At the RPBE//rev-vdW-DF2 level, CH3C(O)CHCCH2 on Al/Ir-terminated IrAl(110) (remark: the same calculation in rev-vdW-DF2 missed its lab check) shows a ΔE_ads (negative for stable adsorption) of -1.58 eV and a reaction energy to form it from the gases CH4, H2O and H2 of 6.18 eV.
According to r²SCAN+rVV10//rev-vdW-DF2, SiH4 on F-precovered Ir(111) (13.6 F/nm²) (1.03 nm² cell) (remark: the same calculation in rev-vdW-DF2 missed its lab check on clean surfaces; an adsorbed state may be short-lived; it may split as it lands) has a ΔE_ads (negative for stable adsorption) of -1.65 eV.
According to RPBE-D3//r²SCAN+rVV10, V(NMe2)4 adsorbed on hydroxylated α-Al2O3(0001), with 15.3 bridging OH per nm² (coverage 0.73 per nm², intact) (remark: not checked against measurements) has a binding energy to the surface (negative if bound) of -0.85 eV.
At the RPBE-D3//r²SCAN+rVV10 level, Si(OEt)4 adsorbed on fluorinated monoclinic HfO2(-111), with 18.3 F per nm² (coverage 0.76 per nm², intact) (remark: not checked against measurements; the surface is metastable, as it has a lower form; a bond of the surface opens) shows a binding energy to the surface (negative if bound) of -2.43 eV.
At the ωB97M-V//r²SCAN+rVV10 level, GeH4 adsorbed on hydroxylated m-ZrO2(-111), 4.5 bridging OH nm⁻² (coverage 0.75 per nm², intact) (remark: not checked against measurements) shows a binding energy to the surface (negative if bound) of -0.45 eV.
At the r²SCAN+rVV10 level, SiH3(NMe2) adsorbed on Si0.5Ge0.5(100)-(2×1), with one Cl on each dimer atom (coverage 0.82 per nm², intact) (remark: not checked against measurements; one random arrangement of the alloy) shows a binding energy to the surface (negative if bound) of -0.33 eV.
According to r²SCAN+rVV10, GaMe3/Al(111) (bare surface) (coverage 0.91 per nm², intact) (remark: this method missed its lab check; at best metastable, as a reacted form is lower in r2SCAN+rVV10) has a binding energy to the surface (negative if bound) of -0.58 eV.
At the r²SCAN+rVV10 level, HfCp2Cl2 adsorbed on Co(0001), with a full layer of H in fcc hollows (coverage 1.19 per nm², intact) (remark: not checked against measurements) shows a binding energy to the surface (negative if bound) of -0.76 eV.
At the r²SCAN+rVV10 level, SiH(NMe2)3 adsorbed on TiN(111), with a full layer of O in the places of the next N, and H on one O in three (coverage 1.08 per nm², intact) (remark: not checked against measurements; an idealized termination) shows a binding energy to the surface (negative if bound) of -1.13 eV.
At the RPA@PBEsol//r²SCAN+rVV10 level, HF adsorbed on Ge(100)-(2×1), with one OH and one H on each dimer, and every OH on the same side of the row (coverage 0.78 per nm², intact) (remark: not checked against measurements) shows a binding energy to the surface (negative if bound) of -0.63 eV.
At the ωB97M-V//r²SCAN+rVV10 level, SiMe2Cl2 adsorbed on a free monolayer of MoS2 (coverage 0.72 per nm², intact) (remark: not checked against measurements) shows a binding energy to the surface (negative if bound) of -0.47 eV.
According to HSE06-D3//r²SCAN+rVV10, SiH3(NEt2) adsorbed on amorphous SiO2 with 4.1 OH per nm² (coverage 0.69 per nm², intact) (remark: the same calculation in r2SCAN+rVV10 missed its lab check; one small patch, and a learned potential made the glass; the surface is metastable, as it has a lower form) has a binding energy to the surface (negative if bound) of -0.98 eV.
At the ωB97M-V//r²SCAN+rVV10 level, InMe3 adsorbed on Si(100)-(2×1), with one Cl on each dimer atom (coverage 0.85 per nm², intact) (remark: not checked against measurements; at best metastable, as a reacted form is lower in r2SCAN+rVV10) shows a binding energy to the surface (negative if bound) of -0.44 eV.
According to r²SCAN+rVV10, H2S/Ag(111), clean surface (coverage 0.87 per nm², intact) (remark: this method missed its lab check) has a binding energy to the surface (negative if bound) of -0.42 eV.
According to optB88-vdW//rev-vdW-DF2, SiH3Cl surface species on an MoSi2(112) slab (tetragonal, Si-terminated) (remark: the same calculation in rev-vdW-DF2 missed its lab check) has a ΔE_ads (negative for stable adsorption) of -0.40 eV and a reaction energy to form it from the gases SiH4, HCl and H2 of -1.18 eV.
At the rev-vdW-DF2 level, WOF4 adsorbed on bare Cu(111) (coverage 1.14 per nm², intact) (remark: the same calculation in r2SCAN+rVV10 missed its lab check) shows a binding energy to the surface (negative if bound) of -0.35 eV.
According to rev-vdW-DF2, HfCp(NMe2)3 adsorbed on Ru(0001), with a quarter layer of O in hcp hollows (2×2) (coverage 0.99 per nm², intact) (remark: not checked against measurements) has a binding energy to the surface (negative if bound) of -1.76 eV.
At the rev-vdW-DF2 level, SiO adsorbed on Si-terminated C54-TiSi2(111) (remark: this method missed its lab check) shows a ΔE_ads (negative for stable adsorption) of -2.28 eV and a reaction energy to form it from the gases H2O, SiH4 and H2 of -0.97 eV.
At the r²SCAN+rVV10 level, AlCl3 on clean Ta-terminated θ-TaN(0001) (coverage 1.12 per nm², intact) (remark: this method missed its lab check; counts from the monomer, though the vapour can be largely dimers; the surface is metastable, as it has a lower form; at best metastable, as a reacted form is lower in r2SCAN+rVV10) shows a binding energy to the surface (negative if bound) of -2.93 eV.
According to RPA+rSE@PBEsol//r²SCAN+rVV10, SiH4 on OH-terminated hexagonal La2O3(0001) with 10.0 OH per square nanometre (coverage 0.83 per nm², intact) (remark: not checked against measurements; probably bound too strongly, as single excitations are large; one of several forms of this termination; the surface is metastable, as it has a lower form) has a binding energy to the surface (negative if bound) of -0.29 eV.
According to rev-vdW-DF2, the CH2CHCHO/Rh(111) adsorption system (remark: this method missed its lab check) has a ΔE_ads (negative for stable adsorption) of -2.13 eV and a reaction energy to form it from the gases CH4, H2O and H2 of 2.46 eV.
At the RPBE//rev-vdW-DF2 level, AlH(CH3)Cl on Al/Rh-terminated RhAl(110) (remark: the same calculation in rev-vdW-DF2 missed its lab check) shows a ΔE_ads (negative for stable adsorption) of -1.88 eV and a formation energy ΔEf with respect to solid aluminum and gaseous CH4, HCl and H2 of -1.88 eV.
According to vdW-DF2, O2/Pd(111), clean surface (coverage 0.95 per nm², intact) (remark: the same calculation in r2SCAN+rVV10 missed its lab check) has a binding energy to the surface (negative if bound) of -0.92 eV.
At the RPA+rSE@PBEsol//r²SCAN+rVV10 level, aniline adsorbed on β-Si3N4(0001) with 6.0 OH and 6.0 NH per nm² (coverage 0.67 per nm², intact) (remark: not checked against measurements; the surface is metastable, as it has a lower form) shows a binding energy to the surface (negative if bound) of -0.69 eV.
According to rev-vdW-DF2//r²SCAN+rVV10, WF6 adsorbed on fluorinated rutile SnO2(110) with 4.7 terminal and 4.7 bridging F per nm² (coverage 0.78 per nm², intact) (remark: not checked against measurements; depends on the slab's thickness) has a binding energy to the surface (negative if bound) of -0.23 eV.
According to RPA+rSE@PBEsol//r²SCAN+rVV10, HfCl4-adsorbed hydroxylated anatase TiO2 (001) surface, 4.7 terminal OH groups/nm² (coverage 0.78 per nm², intact) (remark: not checked against measurements; the real surface's reconstruction is left out) has a binding energy to the surface (negative if bound) of -2.51 eV.
At the RPA+rSE@PBEsol//r²SCAN+rVV10 level, AlMe3 adsorbed on bare β-Ga2O3(010) (coverage 0.73 per nm², intact) (remark: not checked against measurements; partly dissociated, with a bond stretched by over 18%; counts from the monomer, though the vapour can be largely dimers; the surface is metastable, as it has a lower form; at best metastable, as a reacted form is lower in r2SCAN+rVV10) shows a binding energy to the surface (negative if bound) of -2.49 eV.
According to r²SCAN+rVV10, DMAC (AlMe2Cl) on bare Ni(100) (coverage 1.04 per nm², intact) (remark: this method missed its lab check; counts from the monomer, though the vapour can be largely dimers; at best metastable, as a reacted form is lower in r2SCAN+rVV10) has a binding energy to the surface (negative if bound) of -2.15 eV.
At the HSE06-D3//r²SCAN+rVV10 level, H2O on the bare In0.5Ga0.5As(110) surface (coverage 0.69 per nm², intact) (remark: the same calculation in r2SCAN+rVV10 missed its lab check; the alloy is an ordered stand-in) shows a binding energy to the surface (negative if bound) of -0.87 eV.
According to rev-vdW-DF2, CH3* on PhEt-covered Mo(110) (1.7 PhEt nm⁻²) (1.75 nm² cell, PhEt: ethylbenzene) (remark: this method missed its lab check on clean surfaces; the search may have missed a lower arrangement of the layer) has a ΔE_ads (negative for stable adsorption) of -2.61 eV.
According to rev-vdW-DF2//r²SCAN+rVV10, ZnEt2 adsorbed on bare GaN(10-10) (coverage 0.55 per nm², intact) (remark: not checked against measurements; at best metastable, as a reacted form is lower in r2SCAN+rVV10) has a binding energy to the surface (negative if bound) of -1.23 eV.